Computed values

Compound & Symmetry & Case & Method & Remark & Result \\
\hline
ZnRh2 & I4/mmm, #139 & In-for-Zn substitution, 1 in 9 & DFT-LDA & - & density of states within about 0.4 eV of the Fermi level 1.146 states/eV per atom \\
ordered Ga0.4Al0.6N & Imm2, #44 & Ge-for-Ga substitution, 1 in 10 & r2SCAN+D3(BJ)-ATM & doubtful: it includes the strain energy of another functional's geometry & substitution energy 2.9 eV \\
NiCo2VSi5 (100) & Imm2, #44 & 5.6 Å film & r2SCAN meta-GGA & - & mean distance to the nearest neighbour 2.275 Å; distance between the film's outermost nuclei 3.799 Å; shortest distance between two atoms 2.225 Å \\
CoLa2CaO6 & R-3, #148 & neutral La vacancy defect, 30-atom cell, from the pure elements & r2SCAN+rVV10 & doubtful: it includes the strain energy of another functional's geometry & formation energy 11.5 eV \\